First-principles data

Compound	Space group	Case	Theory	Remark	Result
O2(ads) on O-precovered Ru(0001) with an O areal density of 11.8 × 10^14 cm⁻²	-	1.02 nm² surface supercell	rev-vdW-DF2	-	smallest bond length between O of the adsorbate and Ru of the surface 1.99 Å; intra-adsorbate O–O bond length 1.43 Å
bixbyite In2O3	Ia-3	Re on In's site, in its lowest form at each charge	DFT-r2SCAN	the supercell may bias an open shell's anisotropy; not checked against measurements	formation energy shift per percent of tensile biaxial (001) strain, q = +1, at EF = EV 40 meV/%; rate of change of the formation energy with uniaxial-stress tensile strain along [110], q = +1, Fermi energy at the valence band edge, lowest value over orientations 12 meV/%; maximum strain derivative of the defect formation energy over orientations, uniaxial tension along [110], charge state +1, Fermi level at the VBM 15 meV/%
Hf3P2	Pnma	r2SCAN-relaxed structure, b < c < a	DFT-r2SCAN	-	ballistic conductance per unit area across the (111) plane 0.248 ×10¹⁵ S/m²
Σ3 (11-1)/(-1-15) asymmetric tilt boundary with a [1-10] tilt axis in diamond-structured C	-	-	DFT-r2SCAN	a lower structure may exist; the boundary was relaxed in a higher electronic state	nearest-neighbour C–C distance 1.45 Å